Calculated properties

Crystal & Method & Remark & 0 K dissociation energy [eV] \\
\hline
Br⁺ formation from MnBr⁺ by Mn loss in the gas phase & ωB97M-V//ωB97X-D3(BJ) & not checked against measurements; includes a large, rough spin-orbit shift & 6.71 \\
the gas-phase dissociation Ge(O)Me⁻ → GeMe + O⁻ & ωB97M-V//ωB97X-D3(BJ) & not checked against measurements & 5.15 \\